DFT results

DFT-PBEsol run on orthorhombic LaFe₂C₂(0 1 0) (space group #70), 6.4 Å film finished: electronic density of states near the Fermi level (within about 0.2 eV) = 0.714 states/eV per atom
DFT-PBEsol run on monoclinic ZrTiN₂(0 1 0) (space group #12), 4.7 Å film finished: electronic density of states near the Fermi level (within about 0.2 eV) = 0.619 states/eV per atom
DFT-r2SCAN run on Pd2Te3 (space group R-3c), (10-11) surface, 8.6 Å film finished: electronic density of states near the Fermi level (within about 0.2 eV) = 0.512 states/eV per atom
DFT (LDA) run on tetragonal Au₃InSb₂(1 0 0) (space group #139), 7.9 Å film (remark: doubtful) finished: electronic density of states near the Fermi level (within about 0.2 eV) = 0.603 states/eV per atom
TASK run on rhombohedral Sc₄RhNi₂(0001) (space group #166), 7.2 Å film finished: electronic density of states near the Fermi level (within about 0.2 eV) = 0.550 states/eV per atom
DFT-PBEsol run on Ca2AgAuAs2 (space group P-6m2) finished: electronic density of states near the Fermi level (within about 0.2 eV) = 0.055 states/eV per atom, GH = 33.27 GPa, polycrystalline Young's modulus (Hill) = 85.37 GPa, elastic stiffness coefficient c11 = 155.1 GPa, elastic stiffness coefficient c12 = 81.49 GPa, elastic stiffness coefficient c13 = 28.06 GPa
DFT (LDA) run on orthorhombic V₃B₄ (space group #71) finished: electronic density of states near the Fermi level (within about 0.2 eV) = 0.416 states/eV per atom
DFT-PBEsol run on tetragonal Y₂TeSe(1 1 0) (space group #99), 8.7 Å film finished: electronic density of states near the Fermi level (within about 0.2 eV) = 0.467 states/eV per atom
r²SCAN+rVV10 run on tetragonal NiAl₅(1 1 0) (space group #123), 7.9 Å film (remark: doubtful) finished: electronic density of states near the Fermi level (within about 0.2 eV) = 0.457 states/eV per atom
DFT-r2SCAN run on Zr₂Zn₂GaAl, thin film exposing the (112̄0) face, about 8 Å thick finished: electronic density of states near the Fermi level (within about 0.2 eV) = 0.547 states/eV per atom
DFT-PBEsol run on hexagonal ScMnGe(101̄0) (space group #189), 5.6 Å film finished: electronic density of states near the Fermi level (within about 0.2 eV) = 0.876 states/eV per atom, near-EF spin polarization = -17.18 %, maximum local spin moment = 3.004 Bohr magnetons
r²SCAN+rVV10 run on tetragonal Ta₃Te₂ (space group #139) finished: electronic density of states near the Fermi level (within about 0.2 eV) = 0.458 states/eV per atom
DFT (LDA) run on Pt3TaTeSe7 (space group Pm), sheet, 1 layer finished: electronic density of states near the Fermi level (within about 0.2 eV) = 0.395 states/eV per atom
DFT-HSE06 run on rhombohedral Ir₂CoZn(112̄0) (space group #160), 6.7 Å film finished: electronic density of states near the Fermi level (within about 0.2 eV) = 0.309 states/eV per atom, near-EF spin polarization = 18.19 %, maximum local spin moment = 2.348 Bohr magnetons
DFT-HSE06 run on NbWB (space group Cmcm) finished: electronic density of states near the Fermi level (within about 0.2 eV) = 0.258 states/eV per atom
HISS+SOC run on monoclinic Nb₂WS₄Se₂ (space group #8) finished: electronic density of states near the Fermi level (within about 0.2 eV) = 0.455 states/eV per atom
r²SCAN+rVV10 run on trigonal MnSeF (space group #156), ultrathin sheet, 1 layer finished: electronic density of states near the Fermi level (within about 0.2 eV) = 0.310 states/eV per atom, near-EF spin polarization = 99.99 %, maximum local spin moment = 3.993 Bohr magnetons
r²SCAN+SOC run on monoclinic Zr₂VN₂ (space group #12) finished: electronic density of states near the Fermi level (within about 0.2 eV) = 0.391 states/eV per atom
r²SCAN+SOC run on orthorhombic YCu₂Zn(1 0 0) (space group #62), 10.2 Å film finished: electronic density of states near the Fermi level (within about 0.2 eV) = 0.417 states/eV per atom
MS-PBEl run on trigonal disilicon tritelluride (Si₂Te₃) (space group #162) finished: electronic density of states near the Fermi level (within about 0.2 eV) = 0.352 states/eV per atom
r²SCAN+SOC run on orthorhombic MgY₃Ir₃Zn₂ (space group #38) finished: electronic density of states near the Fermi level (within about 0.2 eV) = 0.481 states/eV per atom
DFT-PBEsol run on Y3IrNi2Al3 (space group P-62m), (10-10) surface, 12.1 Å film finished: electronic density of states near the Fermi level (within about 0.2 eV) = 0.843 states/eV per atom
TM run on tetragonal SrZn₂Al₂(1 0 0) (space group #139), 4.2 Å film (remark: doubtful) finished: electronic density of states near the Fermi level (within about 0.2 eV) = 0.717 states/eV per atom
DFT-r2SCAN run on tetragonal plutonium ditelluride (PuTe₂) (space group #129), (1 0 1) face, 7.8 Å film finished: electronic density of states near the Fermi level (within about 0.2 eV) = 1.330 states/eV per atom, near-EF spin polarization = 99.47 %, maximum local spin moment = 5.255 Bohr magnetons